Calculated properties

| Formula | Case | Method | Remark | SAM packing density with the lowest energy per adsorbate (3.93 vs 4.49 vs 5.24) [molecules/nm²] |
|---|---|---|---|---|
| adsorbate-free Ir(111) surface | ordered monolayer of the sulfonic acid C18H38O3S (R-SO3H → RSO3* + ½ H2, R = octadecyl) | r²SCAN+rVV10 on rev-vdW-DF2 geometries | this kind of calculation missed its lab check | 4.49 |